1. PbSn4Se5 (110) (space group I4/mmm), t_film = 6.0 Å: rVV10 ionization potential (IP) 4.0 eV
2. HfTiO4 (space group I-4m2), (100) surface, 3.9 Å film: GGA-PBE ionization potential (IP) 7.1 eV
3. rock salt BaTe (110), t_film = 19.7 Å: AM05 ionization potential (IP) 3.9 eV [observed: BaTe (cubic, Fm-3m): ionisation energy = 4.8 eV (298 K, photoelectric threshold)]
4. In3GaN4 (11-20) (space group R3m), t_film = 3.4 Å: HSE06 hybrid DFT ionization potential (IP) 6.1 eV
5. Bi5SbTe9 (space group Cm), two-dimensional (2D) nanosheet, layer number N = 1: PBE0@PBE ionization potential (IP) 5.8 eV
6. Sr3As4 (010) (space group Fdd2), t_film = 4.4 Å: r2SCAN meta-GGA ionization potential (IP) 3.5 eV
7. cuprite-type Ag2O (111), t_film = 8.2 Å: GGA-PBEsol ionization potential (IP) 5.1 eV
8. SnGeSe2 (space group Pmc21), two-dimensional (2D) nanosheet, 3-layer slab: GGA-PBE (remark: doubtful) ionization potential (IP) 4.7 eV
9. galena (PbS), (110)-oriented surface, t_film = 14.6 Å: HSE06 hybrid DFT ionization potential (IP) 4.5 eV [observed: PbS (Fm-3m): ionisation energy = 5 eV (photoemission threshold)]
10. 3R-MoSSe (space group R3m), sheet, 2 layers: PBE+D3(BJ) (remark: doubtful) ionization potential (IP) 4.5 eV
11. MgO (space group Fm-3m), (001) surface, 8.5 Å film: HSE06@PBE ionization potential (IP) 6.5 eV [observed: MgO (Fm-3m): ionisation energy = 9.1 eV (UPS)]
12. Cs2PtC2 (11-20) (space group P-3m1), t_film = 11.5 Å: PW91 ionization potential (IP) 1.9 eV
13. Mg2AsCl (11-20) (space group R3m), t_film = 6.5 Å: LAK ionization potential (IP) 4.8 eV
14. MgZnSe2, (11-20)-oriented slab, ~10 Å thick, outermost Se replaced by Te: revPBE+D3(BJ) ionization potential (IP) 5.6 eV
15. Hg2MgSeTe2 (100) (space group I-4m2), t_film = 4.6 Å: DFT-LDA ionization potential (IP) 5.6 eV
16. InBr (space group Cmcm), sheet, 3 layers: rev-vdW-DF2 ionization potential (IP) 4.7 eV